Relaxed structures from a DFT study of CHOH adsorbed on Al/Cu-terminated θ-CuAl2(101)

They can include metastable forms and reference structures, such as a clean host or a free molecule. Learned potentials proposed many of the starting structures, and made any amorphous part.

A slab (Al48CCu24H2O), relaxed in rev-vdW-DF2 with the first 30 atoms held:
76
Lattice="12.0884 0 0 -3.0221 11.6434 0 0 0 22.5" pbc="T T F"
Al 3.979 2.763 6
Al 10.023 2.763 6
Al 0.957 6.644 6
Al 7.001 6.644 6
Al -2.065 10.525 6
Al 3.979 10.525 6
Cu 0 1.254 6.348
Cu 6.044 1.254 6.348
Cu 3.022 5.135 6.348
Cu 9.066 5.135 6.348
Cu 0 9.016 6.348
Cu 6.044 9.016 6.348
Al 0.957 3.626 6.696
Al 7.001 3.626 6.696
Al 3.979 7.507 6.696
Al 10.023 7.507 6.696
Al 0.957 11.388 6.696
Al 7.001 11.388 6.696
Al 2.065 1.235 7.896
Al 8.11 1.235 7.896
Al -0.957 5.116 7.896
Al 5.088 5.116 7.896
Al 2.065 8.997 7.896
Al 8.11 8.997 7.896
Cu 3.022 3.607 8.244
Cu 9.066 3.607 8.244
Cu 0 7.488 8.244
Cu 6.044 7.488 8.244
Cu 3.022 11.369 8.244
Cu 9.066 11.369 8.244
Al 5.07 2.082 8.59
Al 11.123 2.081 8.578
Al 2.035 5.954 8.594
Al 8.111 5.968 8.627
Al 5.065 9.839 8.585
Al -0.963 9.855 8.59
Al 3.978 7.442 9.743
Al 7.004 11.329 9.746
Al 0.949 3.567 9.802
Al 7.006 3.562 9.76
Al 10.061 7.468 9.762
Al 0.977 11.328 9.763
Cu 3.01 2.044 10.14
Cu 9.042 2.04 10.133
Cu 6.015 5.919 10.149
Cu 3.005 9.806 10.136
Cu 9.051 9.804 10.126
Cu 0.006 5.919 10.189
Al 1.004 0.457 10.474
Al 6.991 0.502 10.501
Al 10.042 4.369 10.498
Al 0.984 8.2 10.539
Al 7.002 8.27 10.488
Al 3.89 4.408 10.58
Al 11.092 1.918 11.586
Al 5.035 2.01 11.637
Al 5.062 9.784 11.632
Al 8.055 5.901 11.689
Al -1.014 9.733 11.664
Al 1.976 5.919 11.882
Cu 3.061 0.396 12.028
Cu 9.068 0.434 12.024
Cu 6.058 4.312 12.028
Cu 3.103 8.231 12.019
Cu 9.034 8.228 12.016
Cu -0.045 4.18 12.09
Al 1.657 2.439 12.347
Al 7.689 2.511 12.344
Al 4.712 6.43 12.336
Al -1.365 6.526 12.33
Al 7.72 10.325 12.336
Al 1.654 10.238 12.351
C -0.175 5.547 13.563
O 1.229 6.094 13.669
H 1.26 7.002 14.044
H -0.457 5.179 14.557

A slab (Al48CCu24H2O), relaxed in rev-vdW-DF2 with the first 30 atoms held:
76
Lattice="12.0884 0 0 -3.0221 11.6434 0 0 0 22.5" pbc="T T F"
Al 3.979 2.763 6
Al 10.023 2.763 6
Al 0.957 6.644 6
Al 7.001 6.644 6
Al -2.065 10.525 6
Al 3.979 10.525 6
Cu 0 1.254 6.348
Cu 6.044 1.254 6.348
Cu 3.022 5.135 6.348
Cu 9.066 5.135 6.348
Cu 0 9.016 6.348
Cu 6.044 9.016 6.348
Al 0.957 3.626 6.696
Al 7.001 3.626 6.696
Al 3.979 7.507 6.696
Al 10.023 7.507 6.696
Al 0.957 11.388 6.696
Al 7.001 11.388 6.696
Al 2.065 1.235 7.896
Al 8.11 1.235 7.896
Al -0.957 5.116 7.896
Al 5.088 5.116 7.896
Al 2.065 8.997 7.896
Al 8.11 8.997 7.896
Cu 3.022 3.607 8.244
Cu 9.066 3.607 8.244
Cu 0 7.488 8.244
Cu 6.044 7.488 8.244
Cu 3.022 11.369 8.244
Cu 9.066 11.369 8.244
Al 5.069 2.08 8.587
Al 11.103 2.078 8.582
Al 2.042 5.967 8.586
Al 8.088 5.955 8.581
Al -0.998 9.841 8.593
Al 5.073 9.852 8.585
Al 0.956 3.569 9.727
Al 7.014 3.574 9.739
Al 10.031 7.438 9.726
Al 0.946 11.324 9.748
Al 3.983 7.452 9.754
Al 7.006 11.356 9.778
Cu 3.006 2.031 10.121
Cu -0.02 5.912 10.135
Cu 6.023 5.919 10.146
Cu 2.967 9.792 10.128
Cu 9.085 2.035 10.202
Cu 9.031 9.823 10.172
Al 6.975 0.497 10.484
Al 0.886 0.554 10.535
Al 10.043 4.339 10.534
Al 3.973 4.378 10.496
Al 7.032 8.207 10.505
Al 0.934 8.25 10.506
Al 4.986 9.696 11.585
Al -1.02 9.761 11.645
Al 5.023 2.009 11.656
Al 8.065 5.827 11.651
Al 2.009 5.876 11.653
Al 11.099 2.032 11.84
Cu 3.013 0.43 12.023
Cu 0.039 4.313 12.025
Cu 6.026 4.317 12.033
Cu 9.114 8.118 11.985
Cu 2.998 8.174 12.027
Cu 8.891 0.38 12.055
Al 1.8 2.649 12.274
Al 7.699 2.583 12.314
Al -1.339 6.372 12.344
Al 4.666 6.408 12.344
Al 7.731 10.167 12.3
Al 1.634 10.274 12.335
C 7.16 11.627 13.507
O 11.031 1.221 13.622
H -0.181 1.04 14.028
H 6.724 11.429 14.493

A slab (Al48CCu24H2O), relaxed in rev-vdW-DF2 with the first 30 atoms held:
76
Lattice="12.0884 0 0 -3.0221 11.6434 0 0 0 22.5" pbc="T T F"
Al 3.979 2.763 6
Al 10.023 2.763 6
Al 0.957 6.644 6
Al 7.001 6.644 6
Al -2.065 10.525 6
Al 3.979 10.525 6
Cu 0 1.254 6.348
Cu 6.044 1.254 6.348
Cu 3.022 5.135 6.348
Cu 9.066 5.135 6.348
Cu 0 9.016 6.348
Cu 6.044 9.016 6.348
Al 0.957 3.626 6.696
Al 7.001 3.626 6.696
Al 3.979 7.507 6.696
Al 10.023 7.507 6.696
Al 0.957 11.388 6.696
Al 7.001 11.388 6.696
Al 2.065 1.235 7.896
Al 8.11 1.235 7.896
Al -0.957 5.116 7.896
Al 5.088 5.116 7.896
Al 2.065 8.997 7.896
Al 8.11 8.997 7.896
Cu 3.022 3.607 8.244
Cu 9.066 3.607 8.244
Cu 0 7.488 8.244
Cu 6.044 7.488 8.244
Cu 3.022 11.369 8.244
Cu 9.066 11.369 8.244
Al 5.061 2.081 8.588
Al 11.131 2.093 8.589
Al 2.044 5.954 8.609
Al 8.105 5.959 8.621
Al 5.068 9.843 8.587
Al -0.968 9.856 8.584
Al 3.989 7.456 9.747
Al 7.004 11.331 9.744
Al 0.963 3.589 9.824
Al 7.005 3.555 9.752
Al 10.058 7.471 9.757
Al 0.973 11.322 9.765
Cu 3.006 2.048 10.149
Cu 9.049 2.041 10.133
Cu 6.021 5.915 10.141
Cu 3.005 9.804 10.142
Cu 9.041 9.805 10.132
Cu -0.002 5.918 10.169
Al 0.979 0.47 10.475
Al 7.001 0.496 10.501
Al 10.031 4.388 10.519
Al 0.997 8.193 10.523
Al 7.008 8.254 10.499
Al 3.894 4.412 10.584
Al 5.048 2.011 11.627
Al 11.083 1.963 11.602
Al -1.012 9.745 11.623
Al 5.053 9.769 11.641
Al 8.088 5.895 11.702
Al 2.035 5.895 11.896
Cu 3.058 0.402 12.023
Cu 9.077 0.426 12.022
Cu 6.076 4.317 12.024
Cu 3.08 8.217 12.041
Cu 9.07 8.201 12.021
Cu -0.103 4.269 12.165
Al 1.6 2.413 12.332
Al 7.708 2.52 12.336
Al 4.768 6.468 12.331
Al -1.26 6.556 12.339
Al 7.709 10.289 12.334
Al 1.637 10.224 12.351
C 0.777 5.565 13.419
O -0.029 6.848 13.724
H 0.563 7.643 13.689
H 1.032 5.149 14.402

A slab (Al48CCu24H2O), relaxed in rev-vdW-DF2 with the first 30 atoms held:
76
Lattice="12.0884 0 0 -3.0221 11.6434 0 0 0 22.5" pbc="T T F"
Al 3.979 2.763 6
Al 10.023 2.763 6
Al 0.957 6.644 6
Al 7.001 6.644 6
Al -2.065 10.525 6
Al 3.979 10.525 6
Cu 0 1.254 6.348
Cu 6.044 1.254 6.348
Cu 3.022 5.135 6.348
Cu 9.066 5.135 6.348
Cu 0 9.016 6.348
Cu 6.044 9.016 6.348
Al 0.957 3.626 6.696
Al 7.001 3.626 6.696
Al 3.979 7.507 6.696
Al 10.023 7.507 6.696
Al 0.957 11.388 6.696
Al 7.001 11.388 6.696
Al 2.065 1.235 7.896
Al 8.11 1.235 7.896
Al -0.957 5.116 7.896
Al 5.088 5.116 7.896
Al 2.065 8.997 7.896
Al 8.11 8.997 7.896
Cu 3.022 3.607 8.244
Cu 9.066 3.607 8.244
Cu 0 7.488 8.244
Cu 6.044 7.488 8.244
Cu 3.022 11.369 8.244
Cu 9.066 11.369 8.244
Al 5.063 2.061 8.568
Al 11.153 2.102 8.616
Al 2.055 5.972 8.588
Al 8.092 5.971 8.605
Al -0.975 9.858 8.574
Al 5.08 9.858 8.581
Al 7.034 3.546 9.742
Al 0.955 11.331 9.748
Al 7.016 11.335 9.749
Al 1.018 3.599 9.822
Al 3.97 7.449 9.783
Al 10.055 7.453 9.766
Cu 9.072 2.039 10.147
Cu 3.013 9.82 10.122
Cu 9.063 9.81 10.137
Cu 3.011 2.047 10.176
Cu 0.011 5.922 10.164
Cu 6.018 5.938 10.202
Al 4.154 4.258 10.354
Al 0.96 0.524 10.522
Al 7.068 0.456 10.488
Al 10.007 4.371 10.509
Al 0.98 8.282 10.489
Al 7.018 8.276 10.501
Al 5.097 1.9 11.624
Al -0.989 9.789 11.627
Al 11.121 1.959 11.7
Al 8.046 5.9 11.684
Al 5.066 9.752 11.652
Cu 9.111 0.413 12.038
Cu 3.028 0.455 12.049
Cu -0.058 4.248 12.028
Cu 6.114 4.248 12.004
Cu 9.111 8.198 12.023
Cu 3.054 8.251 11.999
Al 1.676 6.093 12.074
Al 1.668 10.315 12.325
Al 7.742 10.294 12.334
Al 7.736 2.472 12.357
Al 1.853 2.703 12.433
Al 4.534 6.274 12.387
Al -1.395 6.36 12.364
C 3.027 5.299 13.338
H 3.96 3.5 13.541
O 3.018 3.81 13.536
H 2.86 5.742 14.334

A slab (Al48CCu24H2O), relaxed in rev-vdW-DF2 with the first 30 atoms held:
76
Lattice="12.0884 0 0 -3.0221 11.6434 0 0 0 22.5" pbc="T T F"
Al 3.979 2.763 6
Al 10.023 2.763 6
Al 0.957 6.644 6
Al 7.001 6.644 6
Al -2.065 10.525 6
Al 3.979 10.525 6
Cu 0 1.254 6.348
Cu 6.044 1.254 6.348
Cu 3.022 5.135 6.348
Cu 9.066 5.135 6.348
Cu 0 9.016 6.348
Cu 6.044 9.016 6.348
Al 0.957 3.626 6.696
Al 7.001 3.626 6.696
Al 3.979 7.507 6.696
Al 10.023 7.507 6.696
Al 0.957 11.388 6.696
Al 7.001 11.388 6.696
Al 2.065 1.235 7.896
Al 8.11 1.235 7.896
Al -0.957 5.116 7.896
Al 5.088 5.116 7.896
Al 2.065 8.997 7.896
Al 8.11 8.997 7.896
Cu 3.022 3.607 8.244
Cu 9.066 3.607 8.244
Cu 0 7.488 8.244
Cu 6.044 7.488 8.244
Cu 3.022 11.369 8.244
Cu 9.066 11.369 8.244
Al 5.051 2.075 8.588
Al 11.128 2.084 8.608
Al 2.056 5.976 8.587
Al 8.089 5.96 8.591
Al -0.968 9.838 8.581
Al 5.069 9.845 8.588
Al 0.973 3.603 9.734
Al 7.006 3.556 9.751
Al 3.999 7.444 9.764
Al 10.036 7.44 9.761
Al 0.961 11.329 9.768
Al 7.016 11.319 9.762
Cu 9.052 2.036 10.143
Cu -0.017 5.926 10.135
Cu 6.027 5.913 10.148
Cu 3.01 9.799 10.146
Cu 9.048 9.792 10.138
Cu 2.986 2.043 10.17
Al 0.987 0.464 10.479
Al 7.025 0.473 10.502
Al 3.971 4.358 10.528
Al 10.024 4.379 10.493
Al 0.991 8.23 10.484
Al 7.006 8.242 10.506
Al 5.071 1.979 11.589
Al -0.983 9.719 11.589
Al 11.068 1.988 11.654
Al 2.007 5.874 11.655
Al 8.063 5.868 11.656
Al 5.04 9.747 11.65
Cu 9.086 0.413 12.034
Cu -0.019 4.323 12.007
Cu 6.069 4.291 12.03
Cu 3.056 8.166 12.034
Cu 9.088 8.182 12.032
Cu 3.091 0.397 12.093
Al 1.619 2.547 12.276
Al 7.713 2.505 12.342
Al 4.674 6.364 12.347
Al 1.668 10.221 12.343
Al 7.688 10.25 12.338
Al -1.363 6.4 12.354
C 2.384 1.401 13.754
H 0.875 0.245 14.123
H 3.188 1.86 14.348
O 1.617 0.652 14.616
